Relaxed structures from a DFT study of these cases:
- C on O's site with added H near the interface of amorphous Al2O3 on amorphous InGaZnO4
- C on O's site near the interface of amorphous Al2O3 on amorphous InGaZnO4

They can include metastable forms and reference structures, such as a clean host or a free molecule. Learned potentials proposed many of the starting structures, and made any amorphous part.

A periodic cell (Al52CGa20HIn20O157Zn20, charge +4, net moment 1 μB), relaxed in HSE06:
271
Lattice="11 0 0 0 11 0 0 0 25.6374" pbc="T T T"
Ga 8.282 3.631 0.194
O 7.53 9.424 0.253
O 0.246 9.882 0.272
In 2.523 3.85 0.419
Zn 6.806 0.176 0.572
Zn 3.548 0.459 0.61
O 5.657 7.152 0.66
Ga 5.717 5.278 0.946
O 8.977 5.254 0.851
In 10.928 6.088 1.006
In 9.37 9.044 1.033
In 3.543 7.488 1.097
O 1.364 7.662 1.122
O 5.872 3.209 1.181
O 3.858 5.253 1.417
O 3.086 2.163 1.588
O 8.947 2.654 1.648
Zn 10.861 2.845 1.606
O 3.335 9.739 1.593
O 0.391 0.936 1.744
Zn 1.452 9.591 1.84
O 0.825 4.442 2.148
O 5.695 0.292 2.218
O 9.605 7.443 2.459
Ga 5.831 2.064 2.554
Zn 8.363 5.661 2.61
O 8.864 10.407 2.661
O 6.341 5.525 2.894
Ga 10.411 0.254 3.115
O 4.271 7.628 3.131
Ga 2.836 1.916 3.349
Zn 4.448 4.701 3.251
In 4.456 9.832 3.365
Zn 8.729 2.796 3.557
O 0.464 9.673 3.595
O 1.129 6.73 3.718
Ga 10.749 7.911 3.832
O 4.59 2.726 3.862
Ga 1.198 4.868 3.903
O 7.044 1.897 3.991
O 9.217 4.611 4.006
O 3.079 0.3 4.136
O 6.255 9.21 4.199
O 1.652 2.932 4.306
In 6.023 7.167 4.32
O 10.008 1.474 4.41
Zn 2.887 7.14 4.396
In 7.634 10.736 4.398
O 3.075 5.147 4.537
Zn 1.752 10.186 5.059
O 3.059 8.819 5.292
Ga 5.57 1.978 5.371
Zn 0.062 2.621 5.569
O 10.313 7.51 5.554
O 0.541 4.792 5.776
In 9.132 5.404 5.841
O 7.588 6.86 5.758
O 9.036 10.117 5.867
O 6.344 0.456 5.98
O 6.555 3.722 6.026
In 2.681 3.779 6.091
O 4.905 6.792 6.184
O 4.162 2.289 6.562
C 7.464 3.907 6.768
Zn 0.507 6.507 6.758
In 8.891 8.309 6.894
O 1.041 10.519 6.876
O 1.423 2.416 7.062
O 9.75 2.433 7.146
In 3.909 8.356 7.097
In 10.044 0.342 7.201
H 4.322 5.287 7.262
Zn 2.763 0.859 7.375
Zn 6.405 6.75 7.395
O 3.749 4.653 7.739
O 9.616 6.228 7.703
O 1.877 7.489 7.746
O 4.082 10.372 7.783
In 6.292 10.771 7.916
O 7.113 8.676 7.966
Ga 1.085 9.159 8.172
Ga 4.462 2.873 8.419
O 8.378 0.257 8.527
O 6.049 1.901 8.606
In 8.093 2.45 8.581
O 10.311 8.879 8.576
In 0.235 3.08 8.714
O 6.511 5.697 9.012
O 3.108 1.818 9.148
O 4.702 8.135 9.093
Zn 8.552 5.539 9.236
O 10.941 1.016 9.261
Zn 2.102 6.273 9.355
O 9.385 3.808 9.609
O 2.065 9.812 9.554
Ga 3.934 9.713 9.743
O 1.586 4.257 9.814
Zn 1.711 0.628 10.025
In 6.649 8.381 10.009
O 5.734 10.428 10.018
O 4.657 3.592 10.192
Ga 10.12 7.944 10.224
Ga 5.148 5.361 10.262
O 8.412 7.18 10.379
In 9.423 0.213 10.503
O 3.59 6.372 10.528
O 0.499 6.797 10.476
Zn 5.989 1.429 10.588
O 7.937 1.727 10.664
Ga 2.893 3.178 10.849
O 9.841 9.385 11.361
O 2.068 1.67 11.539
O 3.576 9.38 11.687
In 9.13 2.965 11.809
In 1.048 5.296 11.828
O 5.676 5.978 11.941
Ga 4.358 7.454 11.895
O 6.013 8.51 12.079
Zn 7.697 6.41 12.202
O 10.142 1.02 12.338
O 5.192 1.266 12.29
O 2.851 4.32 12.322
O 10.955 3.621 12.38
O 8.224 4.646 12.505
Zn 5.13 10.364 12.511
Ga 0.916 1.333 12.898
Ga 9.884 9.044 13.211
Ga 2.333 9.088 13.198
O 8.393 7.879 13.33
Zn 4.345 4.838 13.373
O 3.299 7.38 13.358
O 0.582 8.281 13.439
Ga 5.984 2.039 13.712
O 7.861 2.188 13.731
O 0.374 5.64 13.749
O 1.603 10.779 13.679
O 5.912 3.854 13.943
Ga 6.796 8.514 13.952
Al 7.746 4.108 14.115
O 6.312 10.262 14.14
Al 10.985 3.978 14.221
O 0.671 2.308 14.399
Al 0.579 7.037 14.733
O 9.566 10.073 14.683
In 9.312 1.152 14.928
O 9.358 3.759 14.956
O 7.466 5.657 15.027
O 3.13 9.258 14.967
O 4.137 5.71 15.233
O 5.704 7.641 15.227
Al 3.655 7.535 15.257
O 5.354 1.507 15.387
Al 1.951 10.484 15.466
O 3.055 3.4 15.728
O 2.007 6.78 15.658
O 10.189 7.32 15.748
Al 5.818 5.748 15.807
Al 6.191 10.992 15.755
O 0.69 4.25 15.984
Al 2.46 5.055 16.033
Al 1.379 2.505 16.09
Al 8.599 6.564 16.12
O 2.243 0.993 16.242
Al 9.834 9.065 16.248
O 7.826 0.38 16.286
O 8.111 8.339 16.281
O 0.56 9.687 16.273
Al 4.577 2.804 16.394
O 10.49 1.894 16.593
O 5.725 4.158 16.733
Al 9.724 3.566 16.768
O 5.515 9.774 16.803
Al 6.481 8.251 16.958
O 8.902 5.169 17.212
O 8.021 2.854 17.324
O 6.676 6.424 17.345
O 3.941 7.685 17.252
Al 7.229 4.387 17.644
O 2.778 10.212 17.701
O 2.503 5.226 17.797
Al 7.865 1.197 17.853
O 4.278 1.979 17.899
Al 4.194 9.315 17.865
O 1.544 2.594 18.015
Al 1.06 9.631 17.979
Al 2.643 1.064 18.107
Al 2.714 6.89 18.302
O 10.126 9.138 18.319
O 10.331 3.548 18.517
O 1.357 7.992 18.503
Al 10.876 1.797 18.622
Al 1.16 4.316 18.636
O 6.437 0.548 18.651
O 6.705 8.509 18.722
O 0.851 0.203 18.784
O 9.3 0.845 18.789
O 0.13 5.774 18.852
Al 9.46 5.099 19.192
Al 7.199 6.813 19.174
Al 10.708 7.464 19.206
O 7.434 4.82 19.339
O 8.949 6.892 19.273
Al 5.082 1.548 19.453
O 4.541 9.365 19.646
Al 9.475 10.289 19.581
Al 6.359 9.99 19.804
O 3.337 0.918 19.857
O 3.437 6.755 19.912
O 1.886 4.24 20.318
O 0.46 1.905 20.406
O 5.953 2.85 20.411
O 5.936 6.434 20.377
O 7.998 10.145 20.463
Al 0.959 0.184 20.673
Al 4.819 7.793 20.741
Al 6.128 4.661 20.782
O 2.076 9.765 20.83
O 5.566 0.396 20.888
O 9.745 4.752 20.911
O 0.103 7.502 20.942
Al 3.738 10.51 20.913
Al 2.931 5.494 21.037
O 10.452 10.304 21.007
Al 1.294 2.992 21.442
O 6.167 8.837 21.475
O 4.358 4.606 21.647
Al 1.656 8.17 21.739
Al 6.571 1.717 21.756
Al 0.029 5.803 21.773
O 3.585 8.193 22.014
O 1.784 6.275 22.123
Al 7.608 9.623 22.102
O 8.243 2.328 22.175
Al 8.875 4.158 22.346
O 7.189 4.845 22.276
O 0.962 0.457 22.491
O 2.666 2.451 22.503
O 0.386 3.939 22.584
O 3.841 10.922 22.721
Al 10.603 10.206 22.814
Al 4.117 3.373 22.893
O 7.045 0.123 23.01
O 9.056 9.051 22.954
O 5.588 2.405 23.092
O 9.793 5.926 23.082
Al 2.433 0.828 23.271
O 0.769 8.85 23.259
Al 4.126 7.905 23.637
Al 5.351 10.822 23.647
Al 6.586 5.748 23.666
O 5.045 6.46 23.674
Al 9.27 7.444 23.734
Al 8.611 1.591 23.766
O 9.286 3.468 24.141
O 9.966 0.474 24.151
O 7.581 7.14 24.198
O 5.343 9.135 24.241
Al 0.061 3.869 24.272
O 4.054 3.485 24.674
O 2.822 8.017 24.793
O 2.108 0.503 24.938
Al 5.693 2.626 24.973
O 6.655 4.563 25.043
Al 1.034 8.392 24.989
O 5.16 0.8 25.143
O 7.471 1.918 25.129
O 1.018 5.058 25.155
O 10.264 7.657 25.2
Al 6.517 8.18 25.166
O 0.524 2.537 25.349
Al 0.403 0.702 25.471

A periodic cell (Al52CGa20HIn20O157Zn20, charge +3), relaxed in HSE06:
271
Lattice="11 0 0 0 11 0 0 0 25.6374" pbc="T T T"
Ga 8.334 3.722 0.203
O 0.292 9.872 0.248
O 7.542 9.436 0.296
In 2.557 3.922 0.428
Zn 6.836 0.206 0.658
Zn 3.531 0.534 0.651
O 5.693 7.138 0.698
Ga 5.765 5.233 1.014
O 8.945 5.341 0.969
In 10.936 6.103 1.018
In 9.415 9.079 1.022
In 3.566 7.44 1.101
O 1.413 7.659 1.141
O 5.841 3.166 1.189
O 9.11 2.658 1.49
Zn 0.011 2.853 1.517
O 3.889 5.248 1.458
O 2.988 2.2 1.609
O 0.439 0.929 1.697
O 3.374 9.846 1.666
Zn 1.498 9.587 1.813
O 0.906 4.47 2.111
O 5.861 0.322 2.415
O 9.78 7.534 2.449
O 8.946 10.415 2.647
Ga 5.965 2.158 2.668
Zn 8.492 5.872 2.792
O 6.368 5.4 2.85
Ga 10.495 0.248 3.105
O 4.229 7.607 3.106
Ga 2.767 2.115 3.374
Zn 8.985 2.831 3.386
Zn 4.396 4.746 3.362
In 4.47 9.794 3.412
O 0.627 9.743 3.603
O 7.338 2.033 3.861
O 4.588 2.733 3.869
O 9.725 4.611 3.868
O 1.081 6.666 3.917
Ga 10.814 7.999 3.911
Ga 0.692 4.823 3.958
In 6.085 7.137 4.084
O 6.276 9.201 4.246
In 7.526 10.913 4.24
O 3.247 0.542 4.35
O 10.167 1.512 4.347
O 1.604 3.096 4.4
Zn 2.894 7.109 4.508
O 3.297 5.246 4.811
O 8.049 6.784 4.766
Zn 1.828 10.186 5.149
O 3.256 8.912 5.231
Ga 4.693 1.486 5.32
Zn 0.043 2.459 5.727
O 10.468 8.098 5.684
O 6.095 0.508 5.82
In 8.956 5.094 5.764
H 7.479 2.558 5.948
O 8.719 10.258 5.875
O 0.354 4.844 5.967
O 5.297 6.931 6.016
C 7.346 3.635 6.118
In 2.533 4.028 6.279
In 8.448 8.233 6.355
O 6.244 3.995 6.512
O 3.825 2.28 6.667
Zn 0.2 6.646 6.729
In 4.58 8.631 6.862
O 1.039 10.585 6.903
O 9.618 2.222 7.221
O 1.295 2.55 7.205
In 9.917 0.069 7.371
Zn 5.331 5.66 7.388
O 9.149 6.396 7.404
Zn 2.552 0.908 7.522
O 6.826 8.848 7.639
O 1.696 7.394 7.703
O 4.114 10.508 7.708
O 3.769 4.631 7.915
In 6.283 10.942 7.87
Ga 1.112 9.088 8.105
Ga 4.36 2.905 8.444
O 6.057 2.016 8.57
O 10.332 9.068 8.614
O 8.274 0.187 8.701
In 8.113 2.357 8.7
In 0.111 3.115 8.818
O 4.53 8.145 8.958
Zn 8.364 5.665 9.062
O 6.299 5.845 9.127
O 3.086 1.782 9.271
Zn 2.117 6.324 9.27
O 10.81 1.084 9.466
O 9.225 3.953 9.451
O 2.06 9.862 9.47
Ga 3.897 9.759 9.639
In 6.509 8.189 9.661
O 1.534 4.227 9.879
O 5.635 10.461 10.001
Zn 1.594 0.581 10.102
Ga 10.087 8.024 10.162
O 4.662 3.493 10.309
O 8.345 7.264 10.262
Ga 5.014 5.289 10.402
O 0.411 6.8 10.409
Zn 5.861 1.538 10.573
O 3.506 6.386 10.571
In 9.333 0.2 10.686
O 7.889 1.76 10.765
Ga 2.832 3.105 10.893
O 9.841 9.375 11.432
O 1.989 1.614 11.603
O 3.529 9.364 11.679
In 1.041 5.316 11.766
In 9.036 2.981 11.946
Ga 4.312 7.491 11.897
O 5.568 5.95 12.043
O 6.006 8.457 11.979
Zn 7.612 6.453 12.099
O 5.167 1.256 12.305
O 10.862 3.679 12.349
O 2.822 4.293 12.329
Zn 5.202 10.338 12.316
O 8.107 4.69 12.513
O 10.052 1.02 12.587
Ga 0.894 1.297 12.992
Ga 2.349 9.105 13.225
O 8.35 7.826 13.335
Ga 9.862 8.959 13.257
Zn 4.294 4.859 13.399
O 3.3 7.392 13.402
O 0.593 8.272 13.451
Ga 5.921 2.051 13.727
O 0.502 5.63 13.743
O 7.802 2.225 13.771
O 1.573 10.76 13.756
Ga 6.721 8.477 13.87
O 5.851 3.856 14.007
Al 7.689 4.14 14.141
O 6.299 10.236 14.085
Al 0.001 4.009 14.2
O 0.818 2.435 14.368
Al 0.622 7.03 14.731
O 9.549 10.002 14.721
In 9.27 1.088 14.879
O 9.363 3.821 14.913
O 3.141 9.262 15.007
O 7.434 5.646 15.085
O 5.705 7.636 15.237
O 4.116 5.712 15.277
Al 3.659 7.54 15.282
O 5.319 1.479 15.398
Al 1.957 10.464 15.527
O 2.008 6.799 15.719
O 10.202 7.289 15.714
Al 6.167 10.955 15.703
O 3.051 3.409 15.779
Al 5.791 5.738 15.852
O 0.662 4.267 16.039
Al 1.384 2.518 16.091
Al 2.453 5.064 16.063
Al 8.621 6.54 16.107
O 7.793 0.365 16.256
O 2.231 0.993 16.267
Al 9.846 9.022 16.268
O 0.561 9.659 16.313
Al 4.572 2.79 16.415
O 8.146 8.288 16.358
O 10.48 1.887 16.506
Al 9.743 3.569 16.728
O 5.712 4.14 16.77
O 5.527 9.763 16.805
Al 6.495 8.236 16.967
O 8.901 5.165 17.224
O 8.027 2.845 17.292
O 3.952 7.685 17.276
O 6.628 6.41 17.39
Al 7.233 4.372 17.648
O 2.778 10.202 17.712
Al 7.861 1.186 17.82
O 2.505 5.224 17.827
O 4.274 1.966 17.924
Al 4.206 9.316 17.872
O 1.526 2.582 18.027
Al 1.06 9.611 18.016
Al 2.638 1.059 18.123
Al 2.725 6.889 18.318
O 10.136 9.116 18.359
O 10.317 3.526 18.505
O 1.362 7.975 18.54
Al 10.875 1.791 18.636
Al 1.152 4.31 18.633
O 6.45 0.549 18.662
O 6.713 8.508 18.737
O 0.855 0.196 18.799
O 9.306 0.826 18.756
O 0.119 5.757 18.874
Al 9.448 5.077 19.199
Al 7.194 6.803 19.179
Al 10.7 7.449 19.231
O 7.439 4.788 19.35
O 8.943 6.872 19.3
Al 5.091 1.538 19.473
Al 9.479 10.287 19.593
O 4.549 9.361 19.654
Al 6.371 9.987 19.811
O 3.329 0.91 19.882
O 3.454 6.75 19.926
O 1.904 4.229 20.312
O 0.46 1.9 20.419
O 5.96 2.831 20.449
O 5.946 6.417 20.392
O 8.005 10.158 20.483
Al 0.977 0.181 20.683
Al 4.834 7.784 20.747
Al 6.138 4.645 20.799
O 2.088 9.755 20.841
O 5.566 0.38 20.892
O 9.744 4.73 20.919
Al 3.756 10.499 20.933
Al 2.945 5.481 21.04
O 0.101 7.494 20.962
O 10.463 10.31 21.016
Al 1.319 2.986 21.438
O 6.184 8.819 21.478
O 4.367 4.595 21.663
Al 1.669 8.159 21.743
Al 6.579 1.687 21.794
Al 0.037 5.79 21.773
O 3.605 8.192 22.026
O 1.798 6.272 22.119
Al 7.608 9.62 22.117
O 8.248 2.327 22.214
O 7.187 4.842 22.303
Al 8.871 4.165 22.358
O 0.983 0.452 22.501
O 2.685 2.445 22.507
O 0.423 3.96 22.568
O 3.867 10.913 22.745
Al 10.616 10.203 22.82
Al 4.136 3.363 22.914
O 7.028 0.108 23.017
O 9.067 9.055 22.965
O 5.589 2.373 23.128
O 9.794 5.925 23.078
Al 2.456 0.824 23.276
O 0.79 8.845 23.259
Al 4.154 7.906 23.648
Al 6.595 5.75 23.7
O 5.049 6.447 23.699
Al 9.284 7.445 23.739
Al 5.36 10.819 23.705
Al 8.649 1.626 23.815
O 9.987 0.477 24.16
O 9.321 3.5 24.151
O 7.595 7.147 24.216
Al 0.107 3.881 24.251
O 5.368 9.123 24.268
O 4.074 3.484 24.691
O 2.852 8.023 24.809
O 2.148 0.472 24.936
Al 5.717 2.608 25.015
Al 1.062 8.384 24.988
O 7.487 1.925 25.146
O 6.692 4.566 25.076
O 1.024 5.09 25.141
O 5.181 0.782 25.218
O 10.294 7.656 25.193
Al 6.542 8.181 25.21
O 0.612 2.529 25.263
Al 0.441 0.697 25.45

A periodic cell (Al52CGa20HIn20O157Zn20, charge +3), relaxed in HSE06:
271
Lattice="11 0 0 0 11 0 0 0 25.6374" pbc="T T T"
Ga 8.303 3.699 0.182
O 0.262 9.867 0.237
O 7.536 9.425 0.288
In 2.528 3.896 0.452
Zn 3.488 0.537 0.646
Zn 6.826 0.185 0.653
O 5.674 7.146 0.68
O 8.957 5.314 0.905
Ga 5.742 5.25 0.992
In 10.937 6.093 0.991
In 9.404 9.074 1.029
In 3.556 7.485 1.101
O 1.395 7.663 1.137
O 5.81 3.15 1.173
O 3.874 5.257 1.448
O 9.011 2.646 1.525
Zn 10.924 2.831 1.529
O 2.998 2.196 1.645
O 3.352 9.806 1.597
O 0.347 0.909 1.691
Zn 1.468 9.616 1.812
O 0.861 4.436 2.084
O 5.862 0.261 2.436
O 9.75 7.506 2.423
Ga 5.878 2.1 2.611
Zn 8.462 5.855 2.71
O 8.848 10.415 2.678
O 6.39 5.423 2.812
Ga 10.416 0.241 3.121
O 4.254 7.652 3.104
Zn 4.357 4.733 3.314
Ga 2.76 2.038 3.427
Zn 8.877 2.843 3.408
In 4.338 9.868 3.425
O 0.525 9.708 3.559
O 9.67 4.627 3.829
O 7.182 2.063 3.922
O 4.575 2.729 3.868
Ga 0.656 4.797 3.925
O 1.084 6.625 3.871
Ga 10.805 7.95 3.881
In 6.074 7.135 4.084
O 2.991 0.403 4.181
O 10.108 1.559 4.327
In 7.489 10.905 4.319
O 1.607 3.12 4.387
Zn 2.889 7.11 4.509
O 6.063 9.282 4.546
O 8.058 6.886 4.737
O 3.335 5.262 4.8
Zn 1.74 10.178 5.106
O 3.177 8.895 5.224
Ga 5.37 2.121 5.475
Zn 0.064 2.479 5.699
In 8.98 5.213 5.728
O 10.524 8.035 5.67
O 8.849 10.271 5.829
O 0.295 4.806 5.935
O 6.306 0.678 5.993
H 7.878 2.547 6.005
C 7.541 3.592 5.983
O 6.321 3.786 5.995
O 5.345 6.912 6.002
In 2.583 4.02 6.23
In 8.536 8.27 6.362
In 4.863 8.848 6.5
O 3.983 2.357 6.636
Zn 0.224 6.59 6.75
O 1.075 10.565 6.91
O 1.388 2.523 7.147
O 9.719 2.198 7.252
In 9.986 0.056 7.402
Zn 2.7 0.92 7.396
O 9.164 6.427 7.417
O 6.944 8.923 7.594
Zn 4.993 6.101 7.654
O 1.67 7.321 7.742
O 4.208 10.535 7.652
O 3.734 4.679 7.931
In 6.347 10.996 8
Ga 1.147 9.044 8.066
Ga 4.37 2.971 8.448
O 6.112 2.111 8.63
O 4.595 8.001 8.571
O 10.37 9.069 8.618
In 8.2 2.387 8.71
O 8.346 0.223 8.752
In 0.205 3.069 8.79
Zn 8.418 5.67 9.079
O 3.111 1.83 9.237
O 6.321 5.876 9.195
Zn 2.125 6.278 9.309
O 9.317 3.979 9.414
Ga 3.954 9.57 9.366
O 2.148 9.786 9.424
O 10.919 1.054 9.484
In 6.546 8.14 9.553
O 1.552 4.245 9.884
O 5.667 10.146 9.939
Zn 1.743 0.524 10.078
Ga 10.113 8.041 10.178
O 4.68 3.542 10.334
O 8.377 7.27 10.267
Ga 5.057 5.33 10.495
O 3.607 6.498 10.525
O 0.438 6.82 10.453
In 9.408 0.229 10.707
Zn 5.943 1.95 10.684
O 7.946 1.825 10.774
Ga 2.813 3.123 10.891
O 9.859 9.385 11.451
O 2.023 1.606 11.592
O 3.525 9.331 11.731
In 1.042 5.355 11.809
In 9.083 2.993 12.004
Ga 4.323 7.518 11.977
O 5.564 5.942 12.145
Zn 7.613 6.478 12.136
O 6.02 8.432 12.06
Zn 5.236 10.316 12.167
O 5.254 1.23 12.259
O 2.846 4.342 12.295
O 10.899 3.705 12.372
O 8.084 4.684 12.511
O 10.086 1.041 12.595
Ga 0.933 1.3 12.999
Ga 2.363 9.104 13.242
Ga 9.867 8.952 13.276
Zn 4.292 4.849 13.447
O 3.269 7.348 13.447
O 8.358 7.827 13.377
O 0.598 8.274 13.479
Ga 5.941 1.984 13.752
O 7.82 2.208 13.791
O 0.532 5.634 13.79
O 1.579 10.762 13.773
Ga 6.715 8.502 13.895
O 5.843 3.797 13.998
Al 7.668 4.13 14.147
O 6.315 10.265 14.099
Al 0.018 4.016 14.231
O 0.847 2.446 14.371
O 9.55 9.997 14.739
Al 0.634 7.044 14.768
In 9.267 1.068 14.906
O 9.364 3.836 14.911
O 3.135 9.251 15.031
O 7.414 5.632 15.094
O 4.112 5.702 15.307
Al 3.653 7.532 15.308
O 5.699 7.637 15.264
O 5.31 1.462 15.419
Al 1.954 10.456 15.542
O 10.2 7.285 15.733
Al 6.165 10.941 15.724
O 3.046 3.405 15.79
O 2.006 6.797 15.775
Al 5.783 5.748 15.882
Al 1.383 2.51 16.103
O 0.657 4.258 16.065
Al 2.45 5.058 16.088
Al 8.616 6.533 16.102
O 7.789 0.352 16.283
O 2.226 0.986 16.28
Al 9.838 9.015 16.288
O 0.556 9.649 16.325
Al 4.568 2.784 16.424
O 8.139 8.277 16.37
O 10.476 1.885 16.502
Al 9.736 3.567 16.731
O 5.707 4.133 16.777
O 5.521 9.757 16.826
Al 6.488 8.231 16.984
O 8.891 5.161 17.227
O 8.021 2.839 17.293
O 3.95 7.676 17.298
O 6.618 6.404 17.411
Al 7.228 4.366 17.654
O 2.768 10.194 17.724
Al 7.849 1.185 17.837
O 4.261 1.962 17.933
O 2.505 5.209 17.851
Al 4.196 9.309 17.885
O 1.515 2.573 18.038
Al 1.052 9.603 18.028
Al 2.627 1.051 18.133
Al 2.712 6.881 18.326
O 10.122 9.109 18.363
O 10.305 3.518 18.509
Al 10.865 1.785 18.647
Al 1.139 4.303 18.64
O 1.351 7.969 18.555
O 6.438 0.548 18.676
O 0.843 0.19 18.804
O 9.297 0.822 18.764
O 6.709 8.504 18.753
O 0.107 5.75 18.873
Al 9.437 5.07 19.204
Al 7.186 6.796 19.192
Al 10.688 7.439 19.238
O 8.933 6.864 19.312
O 7.43 4.778 19.357
Al 5.073 1.53 19.48
Al 9.463 10.28 19.597
O 4.539 9.355 19.664
Al 6.358 9.982 19.821
O 3.317 0.9 19.89
O 3.442 6.743 19.936
O 1.883 4.224 20.322
O 0.443 1.892 20.426
O 5.939 2.826 20.449
O 5.935 6.409 20.4
O 7.992 10.161 20.492
Al 0.96 0.172 20.688
Al 6.122 4.638 20.801
Al 4.822 7.777 20.753
O 2.07 9.748 20.843
O 5.551 0.373 20.906
O 9.734 4.719 20.922
Al 3.738 10.486 20.943
Al 2.931 5.473 21.046
O 0.088 7.481 20.969
O 10.449 10.296 21.017
Al 1.298 2.979 21.444
O 6.174 8.813 21.485
O 4.351 4.584 21.667
Al 1.655 8.151 21.747
Al 6.556 1.686 21.788
Al 0.027 5.777 21.781
O 3.592 8.197 22.025
O 1.788 6.266 22.126
Al 7.596 9.614 22.123
O 8.225 2.315 22.199
O 7.173 4.828 22.302
Al 8.857 4.148 22.357
O 0.961 0.443 22.504
O 2.664 2.435 22.508
O 0.404 3.949 22.574
Al 10.599 10.19 22.82
O 3.845 10.909 22.755
Al 4.111 3.355 22.918
O 7.025 0.106 23.032
O 9.053 9.042 22.964
O 5.563 2.357 23.128
O 9.782 5.911 23.083
Al 2.431 0.818 23.28
O 0.775 8.839 23.257
Al 4.139 7.904 23.646
Al 6.579 5.743 23.691
O 5.037 6.447 23.683
Al 9.273 7.432 23.738
Al 5.344 10.821 23.706
Al 8.604 1.591 23.794
O 9.294 3.48 24.139
O 9.955 0.463 24.151
O 7.582 7.137 24.209
Al 0.079 3.873 24.256
O 5.357 9.122 24.259
O 4.043 3.467 24.695
O 2.834 8.018 24.798
O 2.106 0.486 24.939
Al 5.686 2.595 25.011
Al 1.047 8.38 24.987
O 7.459 1.913 25.136
O 6.662 4.561 25.071
O 1.026 5.073 25.128
O 5.161 0.769 25.23
O 10.282 7.65 25.187
Al 6.531 8.178 25.194
O 0.555 2.522 25.284
Al 0.393 0.693 25.447
